Calculated properties

According to r²SCAN, Sr2NiAg in Amm2 has a nearest neighbours (Ni–Ag) of 2.61 Å, a nearest neighbours (Sr–Ni) of 3.18 Å and a nearest neighbours (Sr–Ag) of 3.19 Å.
At the r²SCAN level, Au₅InSi in No. 123 shows an interband ε2 (3 eV) of 8.6 and an interband ε2 (5 eV) of 5.1.